Computed values

Im-3m K(110) on P21/c TaON(100) by r2SCAN+rVV10 (remark: this method failed a lab check: work of separation) => ideal work of separation (W_sep) 1.13 J/m^2
cubic CaO(100) on an InSe(0001) [P-6m2] substrate by r2SCAN+rVV10 with HSE06 band edges => Ev(film) - Ev(substrate) 0.0924 eV, Ec(film) - Ec(substrate) 4.30 eV
AlSb/InAs0.75Sb0.25 on GaSb(001) by HSE06+SOC => Ec(second layer) - Ec(first layer) -1.32 eV, Ev(first layer) - Ev(second layer) -0.0739 eV, theoretical bandgap of the first layer 1.46 eV, theoretical bandgap of the second layer 0.0587 eV
Fe4Co5 (space group I4/mmm) by DFT-r2SCAN => K0 196 GPa
rhombohedral NaLuS2(0001) with a fcc Ac(111) overlayer, lattice match 2 by r2SCAN+rVV10 with HSE06 band edges (remark: this method failed a lab check: a barrier's change between two metals on one substrate) => φBn 0.294 eV, φBp 2.95 eV
fcc Ag(111)/tetragonal Zr3GeO8(001), lattice match 2 by r2SCAN+rVV10 => shortest nearest-neighbor distance across the interface 2.40 Å, interface dipole barrier 0.128 eV
rhombohedral Al2O3(01-12) with a monoclinic Nb2Se(001) overlayer by r2SCAN+rVV10 with HSE06 band edges (remark: this method failed a lab check: a barrier's change between two metals on one substrate) => φBn 3.51 eV, φBp 4.68 eV
Ca3Lu4O9 (space group R32, rhombohedral) by DFT-r2SCAN => elastic shear modulus 58 GPa, tensile modulus 153 GPa
tetragonal GeO2(110) on an orthorhombic SiSe2(010) substrate by r2SCAN+rVV10 with HSE06 band edges => Ev(film) - Ev(substrate) -2.87 eV, Ec(film) - Ec(substrate) -1.77 eV
interface of In0.8125Al0.1875As0.1875P0.8125 with InAsP (P content 18.75%) on a (001) InP substrate by HSE06+SOC => Ec(second layer) - Ec(first layer) -0.547 eV, Ev(first layer) - Ev(second layer) -0.461 eV, theoretical bandgap of the first layer 1.52 eV, theoretical bandgap of the second layer 0.511 eV
interface of SrZr0.75Sn0.25O3 with LaLuO3 on a (001) LaLuO3 substrate by a dielectric-dependent hybrid+SOC (remark: this method failed a lab check: barrier for electrons) => Ec(second layer) - Ec(first layer) 1.38 eV
P4/mmm FePt(100) on P42/nmc HfO2(001) by r2SCAN+rVV10 with HSE06 band edges (remark: this method failed a lab check: a barrier's change between two metals on one substrate) => φBn 1.61 eV, φBp 4.70 eV
fcc Ag(100)/rhombohedral Ba2NF(10-14) by r2SCAN+rVV10 => shortest nearest-neighbor distance across the interface 2.31 Å, interface dipole barrier 2.47 eV
I41/amd Sn(101) on Fm-3m GdSb(100) by r2SCAN+rVV10 => ideal work of separation (W_sep) 0.876 J/m^2, shortest nearest-neighbor distance across the interface 2.90 Å, work function of the film minus that of the substrate 0.323 eV
hexagonal Zr(10-10)/4H SiC(11-20) by r2SCAN+rVV10 (remark: this method failed a lab check: work of separation) => ideal work of separation (W_sep) 4.22 J/m^2
zinc-blende ZnTe(110)/half-Heusler DyNiSb(110) by r2SCAN+rVV10 => ideal work of separation (W_sep) 1.60 J/m^2, shortest nearest-neighbor distance across the interface 2.64 Å, interface dipole barrier 0.397 eV
R-3m B(01-12) on Fm-3m CaO(100) by r2SCAN+rVV10 with HSE06 band edges => Ev(film) - Ev(substrate) 3.53 eV, Ec(film) - Ec(substrate) 0.276 eV
tetragonal PbTiO3(100) with a hexagonal NbB2(10-11) overlayer by r2SCAN+rVV10 with HSE06 band edges (remark: this method failed a lab check: a barrier's change between two metals on one substrate) => φBn 0.665 eV, φBp 2.19 eV
tetragonal Sr3Ti2O7(001)/cubic ZnS(100) by r2SCAN+rVV10 => ideal work of separation (W_sep) 1.13 J/m^2, shortest nearest-neighbor distance across the interface 1.93 Å, interface dipole barrier -2.78 eV
Ni4SnAs3 (space group P-6m2, hexagonal) by DFT-r2SCAN => K0 142 GPa
bcc Na(100)/tetragonal V5Si3(100) by r2SCAN+rVV10 => ideal work of separation (W_sep) 1.47 J/m^2, shortest nearest-neighbor distance across the interface 2.81 Å, work function of the film minus that of the substrate -2.19 eV
cubic ZrN(100)/tetragonal Ba2SnO4(001) by r2SCAN+rVV10 => shortest nearest-neighbor distance across the interface 1.94 Å, interface dipole barrier 1.17 eV
body-centered tetragonal In(101)/cubic MgPd(111) by r2SCAN+rVV10 => ideal work of separation (W_sep) 2.51 J/m^2, shortest nearest-neighbor distance across the interface 2.76 Å, work function of the film minus that of the substrate -0.453 eV
monoclinic SrBi2O4(100) on a tetragonal MgF2(110) substrate by r2SCAN+rVV10 with HSE06 band edges => Ev(film) - Ev(substrate) 4.23 eV, Ec(film) - Ec(substrate) -1.87 eV